PBEsol gives Pb3BeSSe3 (Cm, monoclinic) (remark: without LO-TO splitting) a highest phonon wavenumber at q = 0 (without LO–TO splitting) of 489 1/cm. SCAN gives InAl3BP5 (Cm, monoclinic) a hole effective mass (harmonic mean over directions) of 0.342 m_e. PBEsol predicts that YGaN2 (R-3m, rhombohedral) has a min. optical phonon freq. at Γ (imag. as negative) of 91.54 1/cm. r2SCAN predicts that BeMg3S4 (P-43m, cubic) has a computed E_gap of 4.17 eV. PET-OMat-S (machine-learned potential) gives Y2Cr2CSi2 (C2/m, monoclinic) a polycrystalline shear modulus in the Voigt-Reuss-Hill approximation of 71.95 GPa, a Hill-averaged Young's modulus of 180.9 GPa, a Hill-averaged Poisson ratio of 0.257, a polycrystalline longitudinal sound velocity of 6.511 km/s, a transverse elastic wave velocity in the polycrystal of 3.724 km/s and an elastic-constant Debye temperature TD of 488.8 K. r2SCAN gives PtCoAl (C2/m) (remark: doubtful: it includes the strain energy of another functional's geometry) an enthalpy of formation of -0.64 eV atom⁻¹. PBEsol+D3(BJ)+SOC gives Ga4S2Se3Te (Pm) a density of electronic states g(E) within roughly 0.2 eV on either side of the Fermi level of 0.127 states/eV per atom. N12 gives Au9AlSn2 (P4/mmm, tetragonal) an enthalpy of formation of -0.10 eV atom⁻¹. PBEsol predicts that Ag4WO5 (I4/m, tetragonal) (biaxial ε∥ = -1%, (001) plane) has a strain energy of 1.739 meV/atom and a mean in-plane stress σ∥ (positive = tensile) of -1.698 GPa. SCAN predicts that Sn2CdO3 (Pmn2_1, orthorhombic) (lattice fixed to that of Sn2MgO3) has a hole effective mass (harmonic mean over directions) of 0.357 m_e. PBEsol gives TaPt6Ga (P4/mmm, tetragonal) a C33 of 358.4 GPa, a C44 of 112.3 GPa, a Hill-averaged Poisson ratio of 0.332, a polycrystalline longitudinal sound velocity of 4.500 km/s, a transverse elastic wave velocity in the polycrystal of 2.256 km/s and an elastic-constant Debye temperature TD of 304.7 K. SevenNet-0 (machine-learned potential) predicts that SnTiF6 (Fm-3m, cubic) has a bulk elastic modulus of 44 GPa.